First-principles data

Within r2SCAN, the Bi<sub>2</sub>CaO<sub>4</sub>(10-1) surface in C2/c, No. 15 is found to have an ionization potential of 5.19 eV. the Zn<sub>2</sub>Cd<sub>3</sub>TeSe<sub>4</sub>(100) surface in Imm2, No. 44 was studied in r2SCAN, where its ionization potential equals 5.89 eV. the alpha-PtNa<sub>2</sub>O<sub>3</sub>(001) surface was studied in r2SCAN, where its ionization potential equals 1.29 eV. Within r2SCAN, the (105) surface of BaBi2Ta2O9 in I4/mmm is found to have an ionization potential of 6.55 eV. The (131) surface of Ca5ZnO6 in C2/m was studied in r2SCAN, where its ionization potential equals 4.35 eV. Within r2SCAN+U, the V<sub>2</sub>TiO<sub>4</sub>(310) surface in Fd-3m, No. 227 is found to have an ionization potential of 3.73 eV. the WHfO<sub>4</sub>(110) surface in P2/c, No. 13 was studied in r2SCAN, where its ionization potential equals 5.13 eV. The (10-1) surface of TiSn9O20 in C2/m was studied in r2SCAN, where its ionization potential equals 7.68 eV. the Bi<sub>3</sub>AsTe<sub>2</sub>(100) surface in C2/c, No. 15 was studied in r2SCAN+rVV10, where its ionization potential equals 4.27 eV. the Sn<sub>2</sub>Mg<sub>2</sub>As<sub>3</sub>P(30-1) surface in C2, No. 5 was studied in r2SCAN+rVV10, where its ionization potential equals 5.31 eV. Within r2SCAN+rVV10, the Na<sub>3</sub>SF(100) surface in Pnma, No. 62 is found to have an ionization potential of 3.32 eV. Within r2SCAN, the SnCdAg<sub>2</sub>SeS<sub>3</sub>(010) surface in Pc, No. 7 is found to have an ionization potential of 5.82 eV. Within r2SCAN, the (010) surface of Ag2CdSiS4 in Pmn21 is found to have an ionization potential of 5.66 eV. Within r2SCAN+rVV10, the (01-1) face of Tl<sub>2</sub>CN<sub>2</sub> (thallium carbodiimide) in P-1, No. 2 is found to have an ionization potential of 4.68 eV. Within r2SCAN, the MgCaSrSi<sub>2</sub>O<sub>7</sub>(10-1) surface in P2<sub>1</sub>, No. 4 is found to have an ionization potential of 5.48 eV. the beta′-molybdenum(VI) oxide(001) surface in P2<sub>1</sub>/c, No. 14 was studied in r2SCAN+U, where its ionization potential equals 7.99 eV. Experiment gives MoO3 (Pnma) an ionisation energy of 9.5 eV.